First-principles data

When SmCrB$_4$ [No. 55] (no spin) is calculated with r2SCAN+rVV10, the density is 6.77 g/cm³.

When Th$_4$GeSb$_3$ [No. 13] is calculated with r2SCAN, the density is 9.02 g/cm³, the energy above competing phases is 2 meV/atom, the cohesive energy is 5.49 eV/atom and the states at Fermi level is 0.53 per eV per atom.

When BiW$_7$(P$_2$O$_7$)$_8$ [No. 2] is calculated with r2SCAN+U, the density is 4.50 g/cm³ and the energy above competing phases is 5 meV/atom.

When Tb$_5$Zn$_4$In [No. 123] is calculated with r2SCAN, the density is 8.33 g/cm³, the energy above competing phases is 2 meV/atom and the states at Fermi level is 0.81 per eV per atom.

We ran r2SCAN on Hf$_5$ZrN$_6$ [No. 12] and found that its density is 12.68 g/cm³, its energy above competing phases is 40 meV/atom, its cohesive energy is 7.46 eV/atom and its states at Fermi level is 0.29 per eV per atom.

When Sr$_8$Y$_3$Cu$_8$GaNb$_4$O$_{32}$ [No. 44] is calculated with r2SCAN, the density is 5.88 g/cm³, the energy above competing phases is 34 meV/atom and the cohesive energy is 5.70 eV/atom.

We ran r2SCAN on CuAlP$_2$S$_6$ [No. 14] and found that its density is 2.76 g/cm³, its energy above competing phases is -4 meV/atom and its cohesive energy is 3.75 eV/atom.

We ran r2SCAN on BiF4 [I41/amd] and found that its density is 6.64 g/cm³, its energy above competing phases is 64 meV/atom, its cohesive energy is 3.31 eV/atom and its states at Fermi level is 0.12 per eV per atom.